PBE0@PBE gives MgGeO$_2$(001) surface (Pnma) (film thickness 10.1 Å) a calculated bandgap energy of 3.29 eV.
HSE06 gives vacancy-ordered double perovskite Rb2HfCl6 (Fm-3m) a calculated bandgap energy of 5.49 eV.
PBE gives Fe$_2$TeO$_6$(001) surface (P4$_2$/mnm) (film thickness 9.0 Å) (remark: not the ground state; doubtful: the gap is so narrow that the bands may be crossed or inverted) a calculated bandgap energy of 0.13 eV.
HSE06@PBE predicts that a (11$\bar{2}$0) surface slab of AlN (thickness ≈ 11 Å) has a calculated bandgap energy of 4.20 eV.